{"compound": "Ni(CO)4(ads) → Ni(CO)3(ads) + CO(ads) on NiSi2(111) (Si termination, I precoverage 5.2 nm⁻²)", "system": "cell cross-section 1.15 nm^2", "method": "harmonic transition-state theory on RPBE//rev-vdW-DF2", "remark": "only an estimate, as no saddle converged; may be too fast, as any rise to the separated fragments isn't counted; the reactant is unbound in this method, so this means little", "log10 of the forward rate coefficient in s⁻¹ at 200 °C": -13.9, "log10 of the forward rate coefficient in s⁻¹ at 300 °C": -9.7, "log10 of the forward rate coefficient in s⁻¹ at 400 °C": -6.8}
{"compound": "reaction ZrI4* + Al* → ZrI3* + AlI* on Al-terminated D023-ZrAl3(110)", "method": "harmonic transition-state theory on rev-vdW-DF2", "remark": "this method missed its lab check on barriers; the saddle is only one stage's, and another may be higher; DFT didn't follow the whole path", "log10 of the forward rate constant in site⁻¹ s⁻¹ at 200 °C and unit coverages": 5.9, "log10 of the forward rate constant in site⁻¹ s⁻¹ at 300 °C and unit coverages": 7.1, "log10 of the forward rate constant in site⁻¹ s⁻¹ at 400 °C and unit coverages": 8.0, "log10(k_rev/s⁻¹) at 300 °C, per site at unit coverages": 11.0}
{"compound": "H atom transfer from adsorbed COH to the Al-terminated NiAl(100) surface, leaving CO*", "method": "harmonic transition-state theory on r²SCAN+rVV10//rev-vdW-DF2", "remark": "the same calculation in rev-vdW-DF2 missed its lab check on barriers; only an estimate, as no saddle converged", "log10 of the forward rate coefficient in s⁻¹ at 200 °C": 5.5, "log10 of the forward rate coefficient in s⁻¹ at 300 °C": 6.6, "log10 of the forward rate coefficient in s⁻¹ at 400 °C": 7.4, "log10(k_rev/s⁻¹) at 300 °C, per site at unit coverages": -6.4}
{"compound": "reaction Mo(CH2CHCH2)Cp(CO)2* + O* → MoCp(CO)2* + CH2CH(CH2)O* on Mo(111)", "method": "harmonic transition-state theory on r²SCAN+rVV10//rev-vdW-DF2", "remark": "the same calculation in rev-vdW-DF2 missed its lab check on barriers; a lower path, on which other bonds change too, may exist; the barrier may be far too high, as the path may not begin at the reactant's lowest pose; only an estimate, as no saddle converged", "log10 of the forward rate constant in site⁻¹ s⁻¹ at 200 °C and unit coverages": -2.8, "log10 of the forward rate constant in site⁻¹ s⁻¹ at 300 °C and unit coverages": 0.1, "log10 of the forward rate constant in site⁻¹ s⁻¹ at 400 °C and unit coverages": 2.2, "log10(k_rev/s⁻¹) at 300 °C, per site at unit coverages": 5.1}
{"compound": "reaction AlH3(N(CH3)3)* → AlH2(N(CH3)3)* + H* on Al/Ir-terminated IrAl(110) precovered with 2.9 CH2CHCH2 per nm²", "system": "cell cross-section 1.02 nm^2", "method": "harmonic transition-state theory on optB88-vdW//rev-vdW-DF2", "remark": "the same calculation in rev-vdW-DF2 missed its lab check on clean surfaces' barriers; a bond is so stretched that an adsorbate may be little more than its pieces; only an estimate, as no saddle converged; may be too fast, as any rise to the separated fragments isn't counted", "log10 of the forward rate coefficient in s⁻¹ at 200 °C": 8.2, "log10 of the forward rate coefficient in s⁻¹ at 300 °C": 9.1, "log10 of the forward rate coefficient in s⁻¹ at 400 °C": 9.7}
{"compound": "reaction Ru(PhEt)* → Ru(cyclo[C(CH2CH2)CHCHCHCHCH])* + H* on Ru(10-15) precovered with 13.3 O per nm²", "system": "1.35 nm² cell, PhEt: ethylbenzene", "method": "harmonic transition-state theory on rev-vdW-DF2", "remark": "this method missed its lab check on clean surfaces' barriers; the surface itself rearranges; the search may have missed a lower arrangement of the layer", "log10 of the forward rate coefficient in s⁻¹ at 200 °C": -10.5, "log10 of the forward rate coefficient in s⁻¹ at 300 °C": -6.7, "log10 of the forward rate coefficient in s⁻¹ at 400 °C": -3.9}
{"compound": "elementary step cyclo[C(CHCH3)CH(O)CHCHCH]* → cyclo[C(CHCH2)CH(O)CHCHCH]* + H* on the Rh(100) surface", "method": "harmonic transition-state theory on RPBE//rev-vdW-DF2", "log10 of the forward rate coefficient in s⁻¹ at 200 °C": 7.3, "log10 of the forward rate coefficient in s⁻¹ at 300 °C": 8.3, "log10 of the forward rate coefficient in s⁻¹ at 400 °C": 8.9, "log10(k_rev/s⁻¹) at 300 °C, per site at unit coverages": 6.0}
{"compound": "decomposition of RhCl2* to RhCl* + Cl* over Al/Rh-terminated RhAl(110) in the presence of preadsorbed atomic iodine (4.9 atoms/nm²)", "system": "cell cross-section 1.01 nm^2", "method": "harmonic transition-state theory on RPBE//rev-vdW-DF2", "remark": "the saddle has no imaginary mode on a rigid slab", "log10 of the forward rate coefficient in s⁻¹ at 200 °C": 10.1, "log10 of the forward rate coefficient in s⁻¹ at 300 °C": 10.6, "log10 of the forward rate coefficient in s⁻¹ at 400 °C": 11.0, "log10(k_rev/s⁻¹) at 300 °C, per site at unit coverages": 6.3}
{"compound": "reaction Ir(hfac)(CO)2* → Ir(hfac)(CO)* + CO* on Ir(211) precovered with 7.7 NH per nm²", "system": "1.82 nm² cell, hfac: hexafluoroacetylacetonate", "method": "harmonic transition-state theory on optB88-vdW//rev-vdW-DF2", "remark": "the same calculation in rev-vdW-DF2 missed its lab check on clean surfaces' barriers; an adsorbed state may be short-lived; it may split as it lands; may be too fast, as any rise to the separated fragments isn't counted", "log10 of the forward rate coefficient in s⁻¹ at 200 °C": 12.9, "log10 of the forward rate coefficient in s⁻¹ at 300 °C": 13.0, "log10 of the forward rate coefficient in s⁻¹ at 400 °C": 13.1}
{"compound": "reaction Pt(CH3)(Cp)* → Pt(CH3)* + (Cp)* on Pt(111)", "method": "harmonic transition-state theory on RPBE//rev-vdW-DF2", "remark": "an adsorbate's ring lies on the surface, and has nearly left its metal; the saddle has no imaginary mode on a rigid slab", "log10 of the forward rate coefficient in s⁻¹ at 200 °C": 10.2, "log10 of the forward rate coefficient in s⁻¹ at 300 °C": 10.8, "log10 of the forward rate coefficient in s⁻¹ at 400 °C": 11.2}
{"compound": "the reaction SiCl3* → SiCl2* + Cl* on Si/Ti-terminated Ti5Si3(0001)", "method": "harmonic transition-state theory on r²SCAN+rVV10//rev-vdW-DF2", "remark": "the same calculation in rev-vdW-DF2 missed its lab check on barriers; run without spin, with rev-vdW-DF2's change with spin added; the program warned about an electronic state; the barrier may be too low, as DFT didn't follow the whole path", "log10 of the forward rate coefficient in s⁻¹ at 200 °C": 4.5, "log10 of the forward rate coefficient in s⁻¹ at 300 °C": 6.0, "log10 of the forward rate coefficient in s⁻¹ at 400 °C": 7.0, "log10(k_rev/s⁻¹) at 300 °C, per site at unit coverages": -6.7}
{"compound": "the reaction Si3H8* → SiH3SiHSiH3* + H* on Si-terminated Mo3Si(110) precovered with 3.7 PF3 per nm²", "system": "1.35 nm² cell", "method": "harmonic transition-state theory on RPBE//rev-vdW-DF2", "remark": "the layer rearranges into a higher form than its reference, and a lower one may exist; the barrier may be too high, as the path starts above the reactants' lowest state; the reactant is unbound in this method, so this means little", "log10 of the forward rate coefficient in s⁻¹ at 200 °C": 4.0, "log10 of the forward rate coefficient in s⁻¹ at 300 °C": 5.6, "log10 of the forward rate coefficient in s⁻¹ at 400 °C": 6.8}
{"compound": "reaction MoBr4* + H* → MoBr3* + HBr* on Si-terminated tetragonal MoSi2(112) precovered with 7.3 H per nm²", "system": "cell cross-section 1.24 nm^2", "method": "harmonic transition-state theory on RPBE//rev-vdW-DF2", "remark": "the surface itself rearranges; the layer rearranges into a higher form than its reference, and a lower one may exist; only an estimate, as no saddle converged; may be too fast, as any rise to the separated fragments isn't counted", "log10 of the forward rate constant in site⁻¹ s⁻¹ at 200 °C and unit coverages": -4.3, "log10 of the forward rate constant in site⁻¹ s⁻¹ at 300 °C and unit coverages": -1.1, "log10 of the forward rate constant in site⁻¹ s⁻¹ at 400 °C and unit coverages": 1.2}
{"compound": "the reaction W(CH3)6* → W(CH3)5* + CH3* on Si-terminated tetragonal WSi2(112) precovered with 6.4 Cl per nm²", "system": "1.24 nm² cell", "method": "harmonic transition-state theory on optB88-vdW//rev-vdW-DF2", "remark": "the same calculation in rev-vdW-DF2 missed its lab check on clean surfaces' barriers; the surface itself rearranges; an adsorbed state may be short-lived; only a state on top of the layer, and a chemisorbed one may have been missed; the layer has a lower arrangement that the search missed; the layer rearranges into a higher form than its reference, and a lower one may exist; may include a further rebuilding of the surface; no saddle, as the path falls straight to the products; may be too fast, as any rise to the separated fragments isn't counted; further bonds break past the saddle", "log10 of the forward rate coefficient in s⁻¹ at 200 °C": 11.5, "log10 of the forward rate coefficient in s⁻¹ at 300 °C": 11.5, "log10 of the forward rate coefficient in s⁻¹ at 400 °C": 11.5}
{"compound": "F atom transfer from adsorbed Al(C2H5)2F to the Al-terminated Ni2Al3(10-11) surface, leaving Al(C2H5)2*", "method": "harmonic transition-state theory on RPBE//rev-vdW-DF2", "log10 of the forward rate coefficient in s⁻¹ at 200 °C": 6.3, "log10 of the forward rate coefficient in s⁻¹ at 300 °C": 7.4, "log10 of the forward rate coefficient in s⁻¹ at 400 °C": 8.1, "log10(k_rev/s⁻¹) at 300 °C, per site at unit coverages": 8.6, "base-10 logarithm of the reactive sticking coefficient at 300 °C": -1.8}
{"compound": "the reaction SiHCl3* → SiCl3* + H* on Si-terminated ZrSi2(021) (axes c < a < b)", "method": "harmonic transition-state theory on optB88-vdW//rev-vdW-DF2", "remark": "the same calculation in rev-vdW-DF2 missed its lab check on barriers", "log10 of the forward rate coefficient in s⁻¹ at 200 °C": 10.0, "log10 of the forward rate coefficient in s⁻¹ at 300 °C": 10.4, "log10 of the forward rate coefficient in s⁻¹ at 400 °C": 10.6, "log10(k_rev/s⁻¹) at 300 °C, per site at unit coverages": 0.1, "base-10 logarithm of the reactive sticking coefficient at 300 °C": -1.8}